r2SCAN on HSE06 geometries gives a complex of a Zn-for-Al substitution and H in an interstitial position in AlN (charge -1, spin 1/2, about Cs symmetry, nucleus: Al with 4 N at 1.88 to 1.91 Å and 1 H at 1.96 Å, 1.96 Å from the atom with the most spin, mean of 2 alike) (remark: this charge is never the stable one; the isotropic part lacks core polarization) a ²⁷Al isotropic hyperfine coupling constant of -13.0 MHz and a b(²⁷Al) = (A∥ − A_iso)/2 of 1.32 MHz.
PBEsol on HSE06 geometries predicts that Rh on Ti's site in tetragonal SrTiO3 (I4/mcm) (charge +1, spin 1, about C1 symmetry, nucleus: Ti with 6 O at 1.85 to 2.14 Å, 3.99 Å from the atom with the most spin, mean of 2 alike) (remark: hardly checked against measurements for such a metal; some of the distortion may be the host's own) has an A_iso(⁴⁷Ti) of 0.45 MHz and a ⁴⁷Ti anisotropic hyperfine coupling b (A∥ = a + 2b) of -0.04 MHz.
r2SCAN+rVV10 gives one Sr atom on free-standing single-layer 1H-MoS₂ with a lone substitutional Nb on one Mo position (adatom at its binding site) (remark: this method missed its lab check) an out-of-plane distance from the centre plane of the sheet of 3.56 Å.
r2SCAN gives a complex of a C-for-S substitution and a Ti-for-Mo substitution in molybdenite (MoS₂) (P6₃/mmc, hexagonal) (2H polytype, at the measured lattice, charge 0, Cs symmetry, local vibrational mode: the 3rd highest of 3) (remark: may lie within the host's longitudinal optical band) a change in harmonic wavenumber when the defect's carbon-12 atom is replaced by carbon-13 of -10.9 cm⁻¹ and a harmonic LVM isotope shift, ⁴⁶Ti substituted for ⁴⁸Ti at one Ti 2.06 Å from the defect's C of 1.7 cm⁻¹.
r2SCAN+rVV10 gives the reaction Si-O + H2S → Si-SH + H-O of one molecule with one Si-O bond in phosphosilicate glass with one P to eight Si (modelled as Si32P4O74) (at one 1.62 Å bond picked as typical, with the attacked Si bonded to 4 O, and the leaving O to 2 Si at an angle of 141° to the bond, in the product) (remark: the glass is a bond-switching model; other bonds change too) a Bader effective charge of the Si being attacked of 3.13 e, a Bader charge on the leaving O atom of -1.51 e, a Bader charge q of the S from the incoming molecule of -0.59 e and a Bader charge of the transferred hydrogen of 0.70 e.
r2SCAN-D4/SMD//B3LYP-D4 gives aqueous Ge-H bond oxidation with AcOOH as the oxidant in the Ge(GeH₃)(SiH₃)₂-H cluster used to model SiGe (one-step oxidation, [etchant] = 1 M, 3 extra explicit H2O) (remark: this method missed its lab check; B3LYP-D4 and ωB97M-V disagree, so the saddle may be misplaced; ωB97M-V's barriers for Ge and SiGe are far above those from measured etch rates) a Gibbs energy of activation at 25 °C taken as the largest increase from the reactants or any preceding minimum of 58.6 kJ mol⁻¹ and a log10(k_Eyring/s⁻¹) per bond at 25 °C with 1 mol/L etchant of 2.5.
ωB97X-V gives the transition state for conversion of WCl₆ and H₂O₂ into W(OOH)Cl₅ and HCl by homogeneous vapor-phase protonolysis (S = 0 pathway) a r(W–Cl) for the bond being broken of 2.99 Å, a bond order (Mayer) of the W–Cl bond undergoing cleavage of 0.45, a r(H–O) for the bond being broken of 1.28 Å, a bond order (Mayer) of the H–O bond undergoing cleavage of 0.33, a bond-forming W···O distance of 2.12 Å and a forming-bond W-O Mayer BO of 0.70.
r2SCAN on r2SCAN+rVV10 geometries gives a Nb atom (in Cl3Nb; bonded to 3 Cl, and to 2 O of the surface) of the adsorbed product of the step O-H* + O-NbCl4* → (O)2NbCl3* + HCl (earlier: NbCl5 binds at O-H and loses Cl as HCl) on non-crystalline SiO₂ carrying 4.1 OH per nm² of surface (adsorbate coverage of 0.69 per nm²) (remark: one small patch, and a learned potential made the glass; the surface is metastable, as it has a lower form; the product may have lower forms) a ground-state partial charge on Nb from Bader analysis of 2.60 e.
r2SCAN gives NbAl₃ (I4/mmm, tetragonal) (D0₂₂, shear (001)/[110], all other stress components relaxed) a strain normal to the shear plane at 1.4% shear strain of 0.0 %, a strain normal to the shear plane at 3.5% shear strain of 0.1 %, a strain normal to the shear plane at 7% shear strain of 0.4 %, a strain normal to the shear plane at 10.5% shear strain of 0.9 %, a strain normal to the shear plane at 14% shear strain of 1.6 % and a strain normal to the shear plane at 17.5% shear strain of 2.4 %.
r2SCAN+rVV10 gives a Cl atom (in AlCl2; bonded to Al, and to Ti of the surface; one of 2 alike) of the adsorbed product of the step AlCl3 → AlCl2* + Cl* on pristine TiN (100) facet (adsorbate coverage of 0.86 per nm²) (remark: the product may have lower forms) an interatomic distance between bonded Cl and Al atoms of 2.20 Å, a Cl(adsorbate)-Ti(surface) bond distance of 2.68 Å and a Δz above the uppermost heavy atom of the adsorbate-free surface of 2.6 Å.
rev-vdW-DF2 gives the elementary step N₂O* ⟶ NO* + N* on a Rh(111) surface precovered with hexafluoroacetylacetonate at 1.3 nm⁻² (1.57 nm² cell, hfac: hexafluoroacetylacetonate) (remark: not checked against measurements) a reaction energy at infinite separation of the adsorbed species of -1.94 eV.
ωB97M-V/C-PCM//B3LYP-D4 gives the aqueous oxidation of the Ge-Ge bond of Ge(OH)2-Ge on an edge of a ten-atom cage cut from germanium and capped with H, as on a (100) face (a cluster model of germanium) by HO2⁻ (reactants plus 3 explicit H2O, etchant conc. 1 M, multistep oxidative route) (remark: this method missed its lab check) a Gibbs energy change ΔG for forming the prereaction complex from the separated reactants at 25 °C of 2.7 kJ mol⁻¹, a relative Gibbs energy of TS1 (Ge-O formation, 25 °C, separated reactants taken as zero) of 27.7 kJ mol⁻¹, a ΔG of the adduct intermediate with respect to the separate reactants at 25 °C of -5.9 kJ mol⁻¹, a relative Gibbs energy of TS2 at 25 °C (forming Ge-O, breaking Ge-Ge and O-O, transferring H, separated reactants = 0) of 56.6 kJ mol⁻¹ and a G_rel of the product complex (25 °C, reference: infinitely separated reactants) of -347.9 kJ mol⁻¹.